Simulation summary

1. rhombohedral CsAg2YCl6 (No. 148): DFT (PBEsol) heat of formation -1.55 eV per atom
2. GaAl3P3As (R3m): DFT (r2SCAN) heat of formation -0.66 eV per atom
3. tetragonal NaBaSb (No. 129): DFT (PBEsol) heat of formation -0.84 eV per atom
4. cubic Hf3TaP (No. 221): hybrid DFT (HSE06) heat of formation -0.08 eV per atom